First-principles data

At the r2SCAN+rVV10 level, C14H20CoSi2 (P21, #4) shows an electron occupation of the 1s subshell per hydrogen atom of 0.6 and an occupied H 1s band center relative to the valence band maximum of -7.17 eV.

According to r2SCAN+rVV10, Gd(NO3)3 (P21/c, #14) has an electron occupation of the 5d subshell per gadolinium atom of 1.2, an occupied Gd 5d band center relative to the valence band maximum of -4.18 eV, an electron occupation of the 4f subshell per gadolinium atom of 7.1, an occupied Gd 4f band center relative to the valence band maximum of -2.65 eV, an electron occupation of the 2p subshell per nitrogen atom of 1.8 and an occupied N 2p band center relative to the valence band maximum of -7.56 eV.

According to r2SCAN+rVV10, TaP4S6Cl5 (P-1) has an electron occupation of the 5d subshell per tantalum atom of 3.3, an electron occupation of the 3p subshell per phosphorus atom of 3.0, an electron occupation of the 3p subshell per sulfur atom of 4.3, an occupied S 3p band center relative to the valence band maximum of -2.68 eV, an electron occupation of the 3p subshell per chlorine atom of 5.3 and an occupied Cl 3p band center relative to the valence band maximum of -2.58 eV.

According to r²SCAN, Sc2RhPt (P4/mmm, #123) has an electron occupation of the 3d subshell per scandium atom of 1.8, an occupied Sc 3d band center relative to the Fermi level of -2.95 eV, an electron occupation of the 4d subshell per rhodium atom of 8.5, an occupied Rh 4d band center relative to the Fermi level of -2.80 eV, an electron occupation of the 5d subshell per platinum atom of 9.0 and an occupied Pt 5d band center relative to the Fermi level of -4.07 eV.

According to r²SCAN, Sr3InGe3 (C2/m, #12) has an electron occupation of the 5s subshell per indium atom of 1.2, an occupied In 5s band center relative to the Fermi level of -6.07 eV, an electron occupation of the 5p subshell per indium atom of 2.2, an occupied In 5p band center relative to the Fermi level of -3.57 eV, an electron occupation of the 4s subshell per germanium atom of 1.6 and an occupied Ge 4s band center relative to the Fermi level of -8.30 eV.

According to r²SCAN, TiCrAl (Amm2, #38) has an electron occupation of the 3d subshell per titanium atom of 2.8, an occupied Ti 3d band center relative to the Fermi level of -1.28 eV, an electron occupation of the 3d subshell per chromium atom of 5.1, an occupied Cr 3d band center relative to the Fermi level of -1.98 eV, an electron occupation of the 3p subshell per aluminum atom of 2.5 and an occupied Al 3p band center relative to the Fermi level of -3.09 eV.

At the r²SCAN level, CsEuCr2O8 (P-3m1, #164) shows an electron occupation of the 3d subshell per chromium atom of 3.9, an occupied Cr 3d band center relative to the valence band maximum of -3.75 eV, an electron occupation of the 2p subshell per oxygen atom of 4.7 and an occupied O 2p band center relative to the valence band maximum of -2.16 eV.

According to r²SCAN, Na4CeNp3S8 (R-3m, #166) has an electron occupation of the 5d subshell per cerium atom of 1.8, an electron occupation of the 4f subshell per cerium atom of 1.2, an occupied Ce 4f band center relative to the valence band maximum of -0.28 eV, an electron occupation of the 6d subshell per neptunium atom of 1.9, an electron occupation of the 5f subshell per neptunium atom of 4.2 and an occupied Np 5f band center relative to the valence band maximum of -0.86 eV.

At the r²SCAN level, Ca3Pt2Zn9 (Immm, #71) shows an electron occupation of the 5d subshell per platinum atom of 9.4, an occupied Pt 5d band center relative to the Fermi level of -3.25 eV, an electron occupation of the 3d subshell per zinc atom of 10 and an occupied Zn 3d band center relative to the Fermi level of -7.49 eV.

According to r2SCAN+rVV10, C12H12Fe2O8S2 (P-1, #2) has an electron occupation of the 3d subshell per iron atom of 6.9, an occupied Fe 3d band center relative to the valence band maximum of -1.88 eV, an electron occupation of the 1s subshell per hydrogen atom of 0.7, an occupied H 1s band center relative to the valence band maximum of -5.43 eV, an electron occupation of the 2p subshell per carbon atom of 2.5 and an occupied C 2p band center relative to the valence band maximum of -5.68 eV.

At the r2SCAN+rVV10 level, SrAgTe2Se4 (I-42m, #121) shows an electron occupation of the 4p subshell per selenium atom of 4.7 and an occupied Se 4p band center relative to the Fermi level of -2.79 eV.

According to r2SCAN+rVV10, K4Ag3Br10 (I4/mmm) has an electron occupation of the 3p subshell per potassium atom of 6.0, an occupied K 3p band center relative to the Fermi level of -12.95 eV, an electron occupation of the 4d subshell per silver atom of 9.6, an occupied Ag 4d band center relative to the Fermi level of -3.86 eV, an electron occupation of the 4p subshell per bromine atom of 5.5 and an occupied Br 4p band center relative to the Fermi level of -2.03 eV.

According to r²SCAN, Sc3Rh2In (P4/mmm, #123) has an electron occupation of the 5p subshell per indium atom of 2.5 and an occupied In 5p band center relative to the Fermi level of -2.60 eV.

At the r²SCAN level, Ca2Rh5Ga2Ge (P4/mbm, #127) shows an electron occupation of the 4d subshell per rhodium atom of 8.5, an occupied Rh 4d band center relative to the Fermi level of -2.38 eV, an electron occupation of the 4s subshell per gallium atom of 1.2, an occupied Ga 4s band center relative to the Fermi level of -7.31 eV, an electron occupation of the 4p subshell per gallium atom of 2.3 and an occupied Ga 4p band center relative to the Fermi level of -3.36 eV.

At the r2SCAN+rVV10 level, K3Y2NpTe6 (C2/m, #12) shows an electron occupation of the 5s subshell per tellurium atom of 1.7, an occupied Te 5s band center relative to the valence band maximum of -10.60 eV, an electron occupation of the 5p subshell per tellurium atom of 4.8 and an occupied Te 5p band center relative to the valence band maximum of -2.19 eV.

According to r2SCAN+rVV10, BSF (P21/m, #11) has an electron occupation of the 2p subshell per boron atom of 1.3, an occupied B 2p band center relative to the valence band maximum of -4.69 eV, an electron occupation of the 3p subshell per sulfur atom of 4.1, an occupied S 3p band center relative to the valence band maximum of -2.73 eV, an electron occupation of the 2p subshell per fluorine atom of 5.5 and an occupied F 2p band center relative to the valence band maximum of -5.37 eV.

At the r2SCAN+rVV10 level, LaBr2F (P63/mmc) shows an electron occupation of the 5d subshell per lanthanum atom of 1.2, an occupied La 5d band center relative to the valence band maximum of -2.51 eV, an electron occupation of the 4f subshell per lanthanum atom of 0.2, an occupied La 4f band center relative to the valence band maximum of -2.00 eV, an electron occupation of the 4p subshell per bromine atom of 5.3 and an occupied Br 4p band center relative to the valence band maximum of -1.12 eV.

According to r2SCAN+rVV10, C4H8Br2O2Zn (P21/c) has an electron occupation of the 3d subshell per zinc atom of 10, an occupied Zn 3d band center relative to the valence band maximum of -5.03 eV, an electron occupation of the 1s subshell per hydrogen atom of 0.7, an occupied H 1s band center relative to the valence band maximum of -5.01 eV, an electron occupation of the 2p subshell per carbon atom of 2.8 and an occupied C 2p band center relative to the valence band maximum of -5.15 eV.

According to r²SCAN, syngenite K2Ca(SO4)2·H2O has an electron occupation of the 2p subshell per oxygen atom of 5.0 and an occupied O 2p band center relative to the valence band maximum of -2.60 eV.

According to r²SCAN, Pt2CuSn (Pmmn, #59) has an electron occupation of the 5p subshell per tin atom of 2.8 and an occupied Sn 5p band center relative to the Fermi level of -4.89 eV.

According to r²SCAN, Sr2CuGe3 (Fmmm, #69) has an electron occupation of the 3d subshell per copper atom of 9.8, an occupied Cu 3d band center relative to the Fermi level of -3.26 eV, an electron occupation of the 4s subshell per germanium atom of 1.5, an occupied Ge 4s band center relative to the Fermi level of -8.75 eV, an electron occupation of the 4p subshell per germanium atom of 3.4 and an occupied Ge 4p band center relative to the Fermi level of -2.63 eV.

At the r2SCAN+rVV10 level, C18H14N2O5 (Cmc21, #36) shows an electron occupation of the 2p subshell per carbon atom of 2.7, an occupied C 2p band center relative to the valence band maximum of -4.79 eV, an electron occupation of the 1s subshell per hydrogen atom of 0.7, an occupied H 1s band center relative to the valence band maximum of -5.25 eV, an electron occupation of the 2p subshell per oxygen atom of 4.4 and an occupied O 2p band center relative to the valence band maximum of -3.96 eV.

At the r²SCAN level, KLaTi2O6 (C2/c) shows an electron occupation of the 3p subshell per potassium atom of 6.0, an occupied K 3p band center relative to the valence band maximum of -11.02 eV, an electron occupation of the 5d subshell per lanthanum atom of 1.1, an occupied La 5d band center relative to the valence band maximum of -1.91 eV, an electron occupation of the 4f subshell per lanthanum atom of 0.2 and an occupied La 4f band center relative to the valence band maximum of -0.96 eV.

According to r²SCAN, Ru2Rh3Pt (Cmcm) has an electron occupation of the 4d subshell per ruthenium atom of 7.1, an occupied Ru 4d band center relative to the Fermi level of -3.27 eV, an electron occupation of the 4d subshell per rhodium atom of 8.1, an occupied Rh 4d band center relative to the Fermi level of -3.19 eV, an electron occupation of the 5d subshell per platinum atom of 8.8 and an occupied Pt 5d band center relative to the Fermi level of -4.05 eV.

According to r2SCAN+rVV10, SrZnAsBr (R-3m, #166) has an electron occupation of the 3d subshell per zinc atom of 10, an occupied Zn 3d band center relative to the valence band maximum of -6.97 eV, an electron occupation of the 4s subshell per arsenic atom of 1.8, an occupied As 4s band center relative to the valence band maximum of -10.55 eV, an electron occupation of the 4p subshell per arsenic atom of 4.8 and an occupied As 4p band center relative to the valence band maximum of -2.27 eV.

According to r2SCAN+U, K3FeOs2O9 (P-3m1, #164) has an electron occupation of the 2p subshell per oxygen atom of 4.9 and an occupied O 2p band center relative to the Fermi level of -4.01 eV.

At the r2SCAN+rVV10 level, KAuSe (Cmcm, #63) shows an electron occupation of the 3p subshell per potassium atom of 6.0, an occupied K 3p band center relative to the valence band maximum of -13.84 eV, an electron occupation of the 5d subshell per gold atom of 9.6, an occupied Au 5d band center relative to the valence band maximum of -3.36 eV, an electron occupation of the 4p subshell per selenium atom of 4.9 and an occupied Se 4p band center relative to the valence band maximum of -2.42 eV.

According to r2SCAN+U, CaInMoF6 (P-31c, #163) has an electron occupation of the 2p subshell per fluorine atom of 5.7 and an occupied F 2p band center relative to the valence band maximum of -4.62 eV.

According to r²SCAN, ZrNi4B4 (P42/nmc, #137) has an electron occupation of the 4d subshell per zirconium atom of 2.9, an occupied Zr 4d band center relative to the Fermi level of -3.18 eV, an electron occupation of the 3d subshell per nickel atom of 8.7, an occupied Ni 3d band center relative to the Fermi level of -2.91 eV, an electron occupation of the 2p subshell per boron atom of 2.7 and an occupied B 2p band center relative to the Fermi level of -4.90 eV.

At the r²SCAN level, Ca2MgAl2Si3O12 (P-1) shows an electron occupation of the 3p subshell per aluminum atom of 0.7, an occupied Al 3p band center relative to the valence band maximum of -3.61 eV, an electron occupation of the 3p subshell per silicon atom of 0.9, an occupied Si 3p band center relative to the valence band maximum of -4.37 eV, an electron occupation of the 2p subshell per oxygen atom of 5.2 and an occupied O 2p band center relative to the valence band maximum of -2.50 eV.

At the r²SCAN level, Zr3Fe2Ge4 (C2/m, #12) shows an electron occupation of the 4d subshell per zirconium atom of 3.2, an occupied Zr 4d band center relative to the Fermi level of -2.53 eV, an electron occupation of the 3d subshell per iron atom of 6.9, an occupied Fe 3d band center relative to the Fermi level of -2.42 eV, an electron occupation of the 4s subshell per germanium atom of 1.3 and an occupied Ge 4s band center relative to the Fermi level of -9.59 eV.

At the r2SCAN+rVV10 level, KAu3SeS (P3m1) shows an electron occupation of the 3p subshell per sulfur atom of 4.7 and an occupied S 3p band center relative to the valence band maximum of -3.84 eV.